Q: What does DFT (PBEsol) give for MgTl$_2$SiTe$_4$ (I$\bar{4}$2m)?
A: The formation energy from the elements is -0.36 eV per atom.

Q: What does hybrid DFT (HSE06) give for a neutral I antisite on the Cl site (ICl) in Rb$_2$ThCl$_2$I$_4$ (C2/m) (36-atom cell)?
A: The mean radial displacement of the defect's first coordination shell (positive outward) is 0.177 Å and the maximum displacement of a host atom from its unrelaxed position is 0.370 Å.

Q: What does DFT (PBEsol) give for Rh4Co (I4/mmm)?
A: The theoretical energy band gap is 0.00 eV.

Q: What does DFT (r2SCAN) give for a free-standing 2D crystal of CaOBr (C2/m) (2 layers) (remark: doubtful)?
A: The hole effective mass m$_h$* harmonically averaged over directions is 0.929 m₀.

Q: What does DFT (r2SCAN) give for the Ni$_2$AuAgSn$_4$(010) surface (C2/m) (6.1 Å film)?
A: The density of states within about 0.2 eV of the Fermi energy is 0.522 states/eV per atom.

Q: What does DFT (LDA) give for a neutral Ga vacancy defect (VGa) (site 2 of 2) in ordered Ga$_{0.25}$Al$_{0.75}$As (R3m) (48-atom cell, from the pure elements) (remark: doubtful: it includes the strain energy of another functional's geometry)?
A: The energy of formation is 3.65 eV.

Task: estimate the DFT (PBEsol) result for the (100) surface of Hf2Ti4In3 (C2/m) (13.8 Å film).
Answer: surface energy σ 1.77 J/m2

Task: estimate the hybrid DFT (HSE06) result for the Mg$_4$NiO$_5$(100) surface (C2/m) (17.1 Å film).
Answer: IP 4.08 eV

Task: estimate the HISS result for Ga at the Se position (GaSe) (site 2 of 2) in BaSc$_2$Se$_4$O$_{12}$ (P$\bar{1}$) (1 in 8).
Answer: theoretical widest gap in the density of states around E$_F$ 4.810 eV, theoretical E$_{gap}$ (HOMO-LUMO) 1.659 eV, total spin magnetic moment of the cell 1 Bohr magnetons and largest on-site spin moment 0.231 Bohr magnetons

Q: What does BEEF-vdW give for the Ti$_5$Ru$_6$As(001) surface (Immm) (12.9 Å film) (remark: doubtful: it includes the strain energy of another functional's geometry)?
A: The surface energy σ is 2.71 J/m2.

Q: What does DFT (r2SCAN) give for Fe at the Co position (FeCo) in C15 TiCo$_2$ (Fd$\bar{3}$m) (1 in 16) (remark: doubtful)?
A: The total spin magnetic moment of the cell is 15.08 Bohr magnetons.

Q: What does DFT (r2SCAN) give for Ti$_3$InN (C2/m)?
A: The density of states within about 0.4 eV of the Fermi energy is 0.636 states/eV per atom.

Q: What does PET-MAD-S 1.6 (machine-learned potential) give for ordered Sn$_{0.25}$Ge$_{0.75}$ (R3m)?
A: The cell volume per atom is 26.1 Å3/atom.

Q: What does hybrid DFT (HSE06) give for Sn substituting for Sb in Y4SbAsSe2 (P2/m) (1 in 4)?
A: The density of states within about 0.4 eV of the Fermi energy is 0.291 states/eV per atom.

Q: What does DFT (r2SCAN) give for the K$_3$NbO$_2$S$_2$(110) surface (Fmm2) (13.7 Å film)?
A: The IP is 5.46 eV.

Task: estimate the hybrid DFT (HSE06) result for Ag$_5$Cu$_2$Al$_7$ (P$\bar{6}$m2).
Answer: K$_0$ 98 GPa

Q: What does DFT (LDA) give for the Au$_2$Ag$_7$Ga$_2$(110) surface (C2/m) (9.3 Å film)?
A: The work function Φ is 4.68 eV.

Task: estimate the hybrid DFT (HSE06) result for ordered La$_3$MnIn$_{0.5}$Ga$_{0.5}$S$_7$ (P3) (remark: not the ground state).
Answer: formation energy from the elements -1.90 eV per atom

Q: What does hybrid DFT (HSE06) give for P at the C position (PC) in PbCO$_2$Cl (C2/m) (1 in 8)?
A: The total spin magnetic moment of the cell is 1 Bohr magnetons.

Task: estimate the optPBE-vdW result for ordered Re$_3$Fe$_3$Al$_{0.5}$Ga$_{1.5}$ (Fmm2).
Answer: density of states within about 0.4 eV of the Fermi energy 0.955 states/eV per atom, DOS spin polarization near E$_F$ -14.78 % and largest on-site spin moment 2.351 Bohr magnetons

Q: What does SevenNet-0 (machine-learned potential) give for OsTlOCl$_4$ (C2/m) (remark: doubtful: it includes the strain energy of another functional's geometry)?
A: The formation energy from the elements is -0.88 eV per atom.

Task: estimate the r²SCAN+SOC result for a neutral Ge vacancy (next to 1 Ge and 3 Si) in SnGeSi4 (P3m1) (36-atom cell, from the pure elements) (remark: doubtful: it includes the strain energy of another functional's geometry).
Answer: energy of formation 0.89 eV

Q: What does r²SCAN+D3(BJ)+SOC give for ZnBi$_2$F$_{12}$ (P$\bar{1}$)?
A: The formation energy from the elements is -2.05 eV per atom.

Task: estimate the r²SCAN+SOC result for AuNiSb (F-43m).
Answer: density of states within about 0.4 eV of the Fermi energy 0.536 states/eV per atom